Computed values

We ran DFT (LDA) on Ni5Sc (P6/mmm, hexagonal) and found that its density of states within about 0.4 eV of the Fermi energy is 1.107 states/eV per atom and its DOS spin polarization near E_F is -22.59 %.
When a (110)-oriented slab of Au2Zr (thickness ~10 Å, Pd replacing the outermost Au atoms) is calculated with WC, the density of states within about 0.2 eV of the Fermi energy is 0.567 states/eV per atom.
We ran DFT-r2SCAN on a Ge atom occupying a Fe lattice site (Ge_{Fe}) in awaruite (FeNi3) (1 out of 8) and found that its cell parameter a is 3.517 Å, its average nearest-neighbor distance at the 12-coordinate dopant site is 2.506 Å and its ΔV_atom/V_atom is 0.296 %.
We ran DFT-r2SCAN on Pt7Cu4 (P-1) and found that its formation energy from the elements is -0.13 eV atom⁻¹.
When the (11-20) surface of Fe2Co3Pd3 (P3m1) (5.3 Å film) is calculated with DFT-r2SCAN, the magnetization M is 1.63 μ_B/atom.
When the CuGeP2 (110) surface (I-42d, tetragonal) (t_film = 7.5 Å) is calculated with r2SCAN+D3(BJ), the electron work function is 5.12 eV.
We ran DFT-r2SCAN on an Au atom occupying a Pd lattice site (Au_{Pd}) (next to 3 Al and 8 Mg) in AlGaPd2Mg4 (P-6m2, hexagonal) (1 out of 8) (remark: doubtful) and found that its ΔE_sub is 0.28 eV.
When the Cu2RhMg3 (10-10) surface (P-3m1, trigonal) (t_film = 3.8 Å) is calculated with r2SCAN+D3(BJ)-ATM, the electron work function is 3.50 eV.
We ran PET-MAD-S 1.6 (machine-learned potential) on Ag5Te2Se (C2/c) (remark: without LO-TO splitting) and found that its maximum zone-center phonon frequency (no LO-TO splitting) is 213 1/cm.
When SnMnSe4 (P2/m, monoclinic) is calculated with rVV10, the wavenumber of the lowest-lying optical phonon at the Brillouin zone centre (negative if imaginary) is 66.60 1/cm.
We ran PET-OMat-S (machine-learned potential) on a neutral Ge-on-Si antisite defect (Ge_{Si}) (site 2 of 3) in Ni2Co2Si3Ge5 (Cm, monoclinic) (pure-element reservoirs, 36-atom supercell) and found that its formation energy is 0.23 eV.
We ran DFT-HSE06 on the ordered Rb0.5Li0.5Cl (100) surface (Cmcm, orthorhombic) (t_film = 6.1 Å) and found that its electron affinity (EA) is 1.39 eV.
When a Hf atom occupying a Ti lattice site (Hf_{Ti}) in W6Ti (R-3m, rhombohedral) (1 out of 4) is calculated with DFT-HSE06, the density of states within about 0.4 eV of the Fermi energy is 0.362 states/eV per atom.
When the Tl2RbF7 (100) surface (Cmmm, orthorhombic) (t_film = 6.9 Å) is calculated with DFT-HSE06, the theoretical lowest direct bandgap is 4.528 eV.
We ran DFT-r2SCAN on Sn3InAu4Cd4 (P-43m, cubic) and found that its density is 10.08 g/cm3, its avg. NN distance r_NN is 2.835 Å, its cell parameter a is 6.553 Å, its average bond length from Sn to its 4 closest atoms is 2.835 Å and its average bond length from In to its 4 closest atoms is 2.844 Å.
We ran DFT-HSE06 on the (110) surface of Ag2In3Bi (Fmm2) (7.4 Å film) (remark: doubtful: it includes the strain energy of another functional's geometry) and found that its surface energy σ is 0.43 J/m2.